## HgTl2PbBr4 (C2/m), -1% biaxial strain in the (100) plane
PBEsol results
theoretical band gap: 1.40 eV

## SnAg2BaSe2Te2 (Fmm2)
HSE06 results
theoretical band gap: 0.78 eV

## BiIn2Au (R3m)
PBEsol results
theoretical band gap: 0.00 eV

## Pd4CdAg2 (Immm)
HSE06 results
theoretical band gap: 0.00 eV

## Co2O (Pnnm), keeping the Co2N lattice
PBEsol results
theoretical band gap: 0.00 eV

## CuSr2LiO4 (P4/mmm)
LDA+U results
theoretical band gap: 0.19 eV

## Pt12MnTi3 (Im-3m)
PBEsol+DMFT results
theoretical band gap: 0.00 eV

## Ga6InAs3Sb4 (R3m)
PBEsol results
theoretical band gap: 0.00 eV

## Pt2Co3 (P-3m1), under biaxial strain of +1.5% in the (0001) plane
PBEsol results
theoretical band gap: 0.00 eV

## wurtzite-derived beryllium silicon nitride, -1.6% [010] uniaxial strain
HSE06@PBE results
theoretical band gap: 6.38 eV

## BiSF (Pnma)
LDA results
theoretical band gap: 1.73 eV

## BiLiBa (P63/mmc), shear strain of +3.6% between the [0001] and [1-100] directions
HSE06 results
theoretical band gap: 1.09 eV